Compound & Space group & Case & Theory & Remark & Result \\
\hline
β-Ga₂O₃ & #12 & Cl-Li pair (Cl_O–Li_Ga), charge -1, on the Ga site with 4 O at 1.84 to 1.87 Å and the O site with 3 Ga at 1.84 to 1.94 Å, atom: Cl with 1 Li at 2.28 Å, 2 Ga at 2.32 Å and 5 O at 2.90 to 2.95 Å, part of the defect & HSE06 ΔSCF on r²SCAN geometries & such values missed their lab check, which had only other elements & Cl 2p BE shift referenced to the chlorine-on-oxygen defect with charge +1 -1.40 eV \\
4H-SiC & - & Cl-Si pair (Cl_C–Si_C), 4H polytype, charge +1, on the C site with 4 Si at 1.88 to 1.90 Å and the C site with 4 Si at 1.89 Å, atom: Cl with 4 Si at 2.23 to 2.65 Å, part of the defect & r²SCAN ΔSCF & such values missed their lab check, which had only other elements & Cl 2p BE shift referenced to the chlorine-on-carbon defect with charge +3 -1.21 eV; initial-state Cl 2p binding-energy shift with respect to the Cl_C defect with charge +3 -1.18 eV; Cl 2p XPS shift due to final-state effects (referenced to chlorine substituting for carbon in the +3 charge state) -0.03 eV \\